Computed values

We ran HISS on HfCo6Ga5 [Cmmm] and found that its calculated Eg is 0.00 eV.
When In substituting for Sr (8-fold site) in Sr2GeO4 [P21/c] (1 in 8) is calculated with r²SCAN, the total magnetic moment per cell is 1 μB and the maximum local spin moment is 0.244 μB.
When Y2Si3 [C2/m] is calculated with PBEsol, the density of states N(E) averaged over approximately EF ± 0.4 eV is 0.291 states/eV per atom.
We ran PBEsol on Pt6Zn8Al [R-3] and found that its formation enthalpy is -0.45 eV per atom.
When MgAl2O4 (magnesium aluminate) [R3m] is calculated with r2SCAN+D3(BJ)-ATM, the orientationally averaged electronic relative permittivity εr,∞ is 2.951, the n∞ (orientational average) is 1.718 and the refractive index difference ne − no is -0.004. Measurements on MgAl2O4 (Fd-3m) find an electronic permittivity of 3 (from n squared). Measurements on MgAl2O4 (spinel, Fd-3m) find a refractive index of 1.717 (at 589 nm, natural).
We ran PBEsol on a neutral Ti vacancy in TiRu4Al3 [I4/mmm] (32-atom supercell) and found that its density of states N(E) averaged over approximately EF ± 0.4 eV is 0.843 states/eV per atom.
We ran PBEsol on the (001) surface of NiSb2 [Pa-3] (9.3 Å film) and found that its electron work function is 4.29 eV.
We ran r²SCAN on substitutional Mg on the Ni site in 2H-barium nickelate [P63/mmc] (1 of 6 replaced) and found that its total magnetic moment per cell is 2 μB and its maximum local spin moment is 0.173 μB.